diamond-cubic Ge [Fd-3m], Te on Ge's site, charge +1, 1 unpaired electron, no free-carrier scattering, 1e20 defects/cm³ | HSE06 (partly with r2SCAN force constants) + T-matrix and Boltzmann transport (remark: the same calculation in r2SCAN missed its lab check on dopants that give free carriers; leaves out scattering by the defect's spin or reorientation; from a small supercell, whose images affect the defect strongly) | average phonon-defect scattering rate at 0.5 THz 0.061 ns⁻¹ | average phonon-defect scattering rate at 1 THz 1.2 ns⁻¹ | average phonon-defect scattering rate at 1.5 THz 15 ns⁻¹ | average phonon-defect scattering rate at 2 THz 77 ns⁻¹ | average phonon-defect scattering rate at 3 THz 38 ns⁻¹ | average phonon-defect scattering rate at 4 THz 23 ns⁻¹
diamond (C), Te(C) defect, charge state +1, 1 unpaired electron, free-carrier scattering neglected, defect concentration 1 × 10²⁰ cm⁻³ | HSE06 (partly with r2SCAN force constants) + T-matrix and Boltzmann transport (remark: the same calculation in r2SCAN missed its lab check on dopants that give free carriers; leaves out scattering by the defect's spin or reorientation; from a small supercell, whose images affect the defect strongly) | average phonon-defect scattering rate at 4 THz 580 ns⁻¹ | average phonon-defect scattering rate at 6 THz 500 ns⁻¹ | average phonon-defect scattering rate at 8 THz 180 ns⁻¹ | average phonon-defect scattering rate at 12 THz 130 ns⁻¹ | average phonon-defect scattering rate at 16 THz 170 ns⁻¹ | average phonon-defect scattering rate at 24 THz 140 ns⁻¹
corundum-type Ga2O3, Al(i) defect, defects of charge +3 at 1 × 10²⁰ cm⁻³, no scattering by free electrons or holes | PBEsol (partly with r2SCAN force constants) + T-matrix and Boltzmann transport (remark: the same calculation in r2SCAN missed its lab check on dopants that give free carriers; the defect's scattering is probably a little low) | average phonon-defect scattering rate at 1.5 THz 12 ns⁻¹ | average phonon-defect scattering rate at 2 THz 43 ns⁻¹ | average phonon-defect scattering rate at 3 THz 280 ns⁻¹ | average phonon-defect scattering rate at 4 THz 160 ns⁻¹ | average phonon-defect scattering rate at 6 THz 180 ns⁻¹ | average phonon-defect scattering rate at 8 THz 220 ns⁻¹
ZnTe, F(Te) defect, charge state +1, off-center F, free-carrier scattering neglected, defect concentration 1×10²⁰ cm⁻³ | PBEsol (partly with r2SCAN force constants) + T-matrix and Boltzmann transport (remark: the same calculation in r2SCAN missed its lab check on dopants that give free carriers; the defect's scattering is probably a little low) | average phonon-defect scattering rate at 0.5 THz 0.93 ns⁻¹ | average phonon-defect scattering rate at 1 THz 33 ns⁻¹ | average phonon-defect scattering rate at 1.5 THz 65 ns⁻¹ | average phonon-defect scattering rate at 2 THz 79 ns⁻¹
4H-SiC [P63mc], La(Si) defect, quasicubic silicon position in the 4H lattice, uncharged, 1 unpaired e⁻, defect conc. 1 x 10^20 cm^-3 | r2SCAN + T-matrix and Boltzmann transport (remark: this method missed its lab check; leaves out scattering by the defect's spin or reorientation) | average phonon-defect scattering rate at 2 THz 22 ns⁻¹ | average phonon-defect scattering rate at 3 THz 320 ns⁻¹ | average phonon-defect scattering rate at 4 THz 99 ns⁻¹ | average phonon-defect scattering rate at 6 THz 59 ns⁻¹ | average phonon-defect scattering rate at 8 THz 98 ns⁻¹ | average phonon-defect scattering rate at 12 THz 100 ns⁻¹
bromellite (BeO), As(i) defect, defects of charge +3 at 1 × 10²⁰ cm⁻³, no scattering by free electrons or holes | HSE06 (partly with r2SCAN force constants) + T-matrix and Boltzmann transport (remark: the same calculation in r2SCAN missed its lab check on dopants that give free carriers; the defect's scattering is probably a little low) | average phonon-defect scattering rate at 3 THz 15 ns⁻¹ | average phonon-defect scattering rate at 4 THz 210 ns⁻¹ | average phonon-defect scattering rate at 6 THz 240 ns⁻¹ | average phonon-defect scattering rate at 8 THz 250 ns⁻¹ | average phonon-defect scattering rate at 12 THz 260 ns⁻¹ | average phonon-defect scattering rate at 16 THz 310 ns⁻¹
InN, Fe(i) defect, defect conc. 1E20/cm3, q = +2, 4 unpaired e⁻, excl. free-carrier scattering | PBEsol (partly with r2SCAN force constants) + T-matrix and Boltzmann transport (remark: the same calculation in r2SCAN missed its lab check on dopants that give free carriers; the defect's scattering is probably a little low; leaves out scattering by the defect's spin or reorientation; the host's gap nearly or wholly closes in this functional) | average phonon-defect scattering rate at 0.5 THz 0.018 ns⁻¹ | average phonon-defect scattering rate at 1 THz 0.35 ns⁻¹ | average phonon-defect scattering rate at 1.5 THz 2.6 ns⁻¹ | average phonon-defect scattering rate at 2 THz 18 ns⁻¹ | average phonon-defect scattering rate at 3 THz 85 ns⁻¹ | average phonon-defect scattering rate at 4 THz 84 ns⁻¹
α-Al2O3 [R-3c], H(O) defect, off-site H (H_i-vacancy-like), q = -2, spin moment 1 μB per defect, n_def = 1×10²⁰ cm⁻³, carrier scattering not included | HSE06 (partly with r2SCAN force constants) + T-matrix and Boltzmann transport (remark: the same calculation in r2SCAN missed its lab check on dopants that give free carriers; the defect's scattering is probably a little low; leaves out scattering by the defect's spin or reorientation) | average phonon-defect scattering rate at 2 THz 5.0 ns⁻¹ | average phonon-defect scattering rate at 3 THz 38 ns⁻¹ | average phonon-defect scattering rate at 4 THz 250 ns⁻¹ | average phonon-defect scattering rate at 6 THz 210 ns⁻¹ | average phonon-defect scattering rate at 8 THz 190 ns⁻¹ | average phonon-defect scattering rate at 12 THz 220 ns⁻¹
GaN, W(Ga) defect, defect conc. 1E20/cm3, q = +1, 2 unpaired e⁻, excl. free-carrier scattering | HSE06 (partly with r2SCAN force constants) + T-matrix and Boltzmann transport (remark: the same calculation in r2SCAN missed its lab check on dopants that give free carriers; the defect's scattering is probably a little low; leaves out scattering by the defect's spin or reorientation; from a small supercell, whose images affect the defect strongly) | average phonon-defect scattering rate at 1 THz 0.26 ns⁻¹ | average phonon-defect scattering rate at 1.5 THz 2.2 ns⁻¹ | average phonon-defect scattering rate at 2 THz 23 ns⁻¹ | average phonon-defect scattering rate at 3 THz 170 ns⁻¹ | average phonon-defect scattering rate at 4 THz 58 ns⁻¹ | average phonon-defect scattering rate at 6 THz 43 ns⁻¹
ZnInGaO4 [R3m], P(Ga) defect, modeled as ordered, q = +2 defects at 1E20/cm³, no phonon scattering by electrons or holes | r2SCAN + T-matrix and Boltzmann transport (remark: this method missed its lab check on dopants that give free carriers; the defect's scattering is probably a little low; the real, disordered material conducts heat much less well) | average phonon-defect scattering rate at 0.5 THz 0.016 ns⁻¹
monoclinic ZrO2, Zn(Zr) defect, defects of charge -2 at 1 × 10²⁰ cm⁻³, no scattering by free electrons or holes | HSE06 (partly with r2SCAN force constants) + T-matrix and Boltzmann transport (remark: the same calculation in r2SCAN missed its lab check on dopants that give free carriers; the defect's scattering is probably a little low; the host's anharmonic force constants fit less well than usual) | average phonon-defect scattering rate at 4 THz 110 ns⁻¹
wurtzite AlN [P63mc], interstitial Fe, charge +3, 1 unpaired electron, no free-carrier scattering, 1e20 defects/cm³ | r2SCAN + T-matrix and Boltzmann transport (remark: this method missed its lab check on dopants that give free carriers; the defect's scattering is probably a little low; leaves out scattering by the defect's spin or reorientation) | average phonon-defect scattering rate at 2 THz 0.78 ns⁻¹ | average phonon-defect scattering rate at 3 THz 4.6 ns⁻¹ | average phonon-defect scattering rate at 4 THz 17 ns⁻¹ | average phonon-defect scattering rate at 6 THz 170 ns⁻¹ | average phonon-defect scattering rate at 8 THz 140 ns⁻¹ | average phonon-defect scattering rate at 12 THz 220 ns⁻¹
argutite (GeO2), B(i) defect, defects of charge +3 at 1 × 10²⁰ cm⁻³, no scattering by free electrons or holes | r2SCAN + T-matrix and Boltzmann transport (remark: this method missed its lab check on dopants that give free carriers; the defect's scattering is probably a little low) | average phonon-defect scattering rate at 1.5 THz 0.95 ns⁻¹ | average phonon-defect scattering rate at 2 THz 3.1 ns⁻¹ | average phonon-defect scattering rate at 3 THz 19 ns⁻¹ | average phonon-defect scattering rate at 4 THz 95 ns⁻¹ | average phonon-defect scattering rate at 6 THz 120 ns⁻¹ | average phonon-defect scattering rate at 8 THz 130 ns⁻¹
bixbyite In2O3 [Ia-3], Se on O's site, charge +4, Se relaxed off the site, like an interstitial beside a vacancy, no free-carrier scattering, 1e20 defects/cm³ | PBEsol (partly with r2SCAN force constants) + T-matrix and Boltzmann transport (remark: the same calculation in r2SCAN missed its lab check on dopants that give free carriers; the defect's scattering is probably a little low) | average phonon-defect scattering rate at 0.5 THz 0.46 ns⁻¹ | average phonon-defect scattering rate at 1 THz 10 ns⁻¹ | average phonon-defect scattering rate at 1.5 THz 140 ns⁻¹ | average phonon-defect scattering rate at 2 THz 220 ns⁻¹ | average phonon-defect scattering rate at 3 THz 190 ns⁻¹ | average phonon-defect scattering rate at 4 THz 170 ns⁻¹
ZnSe, Ga(Zn) defect, defects of charge +1 at 1 × 10²⁰ cm⁻³, no scattering by free electrons or holes | HSE06 (partly with r2SCAN force constants) + T-matrix and Boltzmann transport (remark: the same calculation in r2SCAN missed its lab check on dopants that give free carriers; the defect's scattering is probably a little low) | average phonon-defect scattering rate at 0.5 THz 0.0073 ns⁻¹ | average phonon-defect scattering rate at 1 THz 0.12 ns⁻¹ | average phonon-defect scattering rate at 1.5 THz 1.3 ns⁻¹ | average phonon-defect scattering rate at 2 THz 13 ns⁻¹ | average phonon-defect scattering rate at 3 THz 24 ns⁻¹
GaSb, Al(i) defect, defects of charge +1 at 1 × 10²⁰ cm⁻³, no scattering by free electrons or holes | PBEsol (partly with r2SCAN force constants) + T-matrix and Boltzmann transport (remark: the same calculation in r2SCAN missed its lab check on dopants that give free carriers; the defect's scattering is probably a little low; from a small supercell, whose images affect the defect strongly; the host's gap nearly or wholly closes in this functional) | average phonon-defect scattering rate at 0.5 THz 0.077 ns⁻¹ | average phonon-defect scattering rate at 1 THz 3.3 ns⁻¹ | average phonon-defect scattering rate at 1.5 THz 40 ns⁻¹ | average phonon-defect scattering rate at 2 THz 57 ns⁻¹ | average phonon-defect scattering rate at 3 THz 120 ns⁻¹
monoclinic HfO2 [P21/c], As(O) defect, O_3c site, defect charge +1, As relaxed to an interstitial-like position next to the vacated site, n_def = 1×10²⁰ cm⁻³, without scattering by free carriers | r2SCAN + T-matrix and Boltzmann transport (remark: this method missed its lab check on dopants that give free carriers; the defect's scattering is probably a little low; the host's anharmonic force constants fit less well than usual) | average phonon-defect scattering rate at 1.5 THz 22 ns⁻¹ | average phonon-defect scattering rate at 2 THz 98 ns⁻¹ | average phonon-defect scattering rate at 3 THz 92 ns⁻¹ | average phonon-defect scattering rate at 4 THz 98 ns⁻¹ | average phonon-defect scattering rate at 6 THz 130 ns⁻¹ | average phonon-defect scattering rate at 8 THz 130 ns⁻¹